When interstitial H in cubic Y2O3 (Ia-3) (charge 0, spin 1/2, about C3 symmetry, nucleus: Y with 6 O at 2.25 to 2.33 Å, 4.2 Å from the atom with the most spin, mean of 3 alike) is calculated with HSE06 (remark: this charge is never the stable one; the isotropic part lacks core polarization), the ⁸⁹Y principal hyperfine coupling constant (smallest in magnitude) is -0.19 MHz, the ⁸⁹Y principal hyperfine coupling constant (intermediate in magnitude) is -0.22 MHz and the largest-magnitude principal value of the ⁸⁹Y hyperfine tensor is -0.57 MHz.